First-principles data

[mBEEF] NiRh3Al8 [Pm-3m]: enthalpy of formation = -0.72 eV/atom
[r2SCAN meta-GGA] Zr4C2O [C2/m]: enthalpy of formation = -1.47 eV/atom
[r2SCAN meta-GGA] MnNi4Ge6 [I-42m]: enthalpy of formation = -0.08 eV/atom
[r2SCAN+rVV10] NbPtSi [Pnma] (remark: doubtful: it includes the strain energy of another functional's geometry): enthalpy of formation = -0.87 eV/atom
[HSE06 hybrid DFT] Li2SnS3 [Cc]: enthalpy of formation = -0.99 eV/atom
[rVV10] Ta2Mo2CN3 [P3m1]: enthalpy of formation = -0.57 eV/atom
[vdW-DF-cx] Mn2Fe [C2/c] (remark: doubtful: it includes the strain energy of another functional's geometry): enthalpy of formation = -0.06 eV/atom
[r2SCAN+SOC] Sc5Sb4Se [Immm] (remark: doubtful: it includes the strain energy of another functional's geometry): enthalpy of formation = -1.28 eV/atom
[HSE06 hybrid DFT] SrPdP [P213] (remark: doubtful: it includes the strain energy of another functional's geometry): enthalpy of formation = -1.10 eV/atom
[WC] LaCo4B4 [P42/n] (remark: doubtful: it includes the strain energy of another functional's geometry): enthalpy of formation = -0.51 eV/atom
[r2SCAN meta-GGA] K2S2O5 [P21/m]: enthalpy of formation = -1.70 eV/atom; vs lab value: formation enthalpy -362.6 kcal/mol (298 K)
[DFT (PBEsol)] NiHfAs2 [Pnma]: enthalpy of formation = -0.70 eV/atom